Calculated properties

According to HSE, substitutional Ag on the Hg site in Hg₃Y (P6₃/mmc, hexagonal) (1 in 18) has a density of electronic states g(E) within roughly 0.4 eV on either side of the Fermi level of 0.444 states/eV per atom.

According to r²SCAN, substitutional Ru on the Co site in Al₃CoPd₂ (P4/mmm, tetragonal) (1 in 4) has a density of electronic states g(E) within roughly 0.4 eV on either side of the Fermi level of 0.329 states/eV per atom, a spin polarisation of the electronic states near the Fermi level of 3.75 % and a max. atomic spin moment m_s of 0.899 μ_B.

According to GGA-PBEsol, the (100) BaGe₂Sn₂ surface (I4/mmm, tetragonal) (9.8 Å film) has a calculated band gap of 0.00 eV.

According to GGA-PBEsol, substitutional B on the C site (next to 1 Si, 2 Ti and 1 W) in C₄SiTi₂W (Pm, monoclinic) (1 in 16) has a density of electronic states g(E) within roughly 0.4 eV on either side of the Fermi level of 0.338 states/eV per atom.

At the PET-MAD-S 1.6 (machine-learned potential) level, a neutral native Zn interstitial in Pt₂Sn₂Zn₃ (P6₃/mmc, hexagonal) (42-atom cell, from the pure elements) shows an E_form of 1.49 eV.

According to HSE, neutral Si on the Sn site (site 1 of 2) in ordered Sn₀.₃₇₅Si₀.₆₂₅ (P4̄m2, tetragonal) (32-atom cell) has a calculated widest band gap in the vicinity of the Fermi level of 0.705 eV and a calculated energy gap between occupied and unoccupied states of 0.705 eV.

According to GGA-PBEsol, Ir₁₆Mg₁₁Nb₄Pb (I4/mmm, tetragonal) has a density of electronic states g(E) within roughly 0.4 eV on either side of the Fermi level of 0.201 states/eV per atom.

At the rVV10 level, a neutral Se vacancy (site 3 of 7) in ordered W₀.₇₅Mo₀.₂₅S₀.₂₅Se₁.₇₅ (Pm, monoclinic) (24-atom cell, from the pure elements) shows an E_form of 2.82 eV.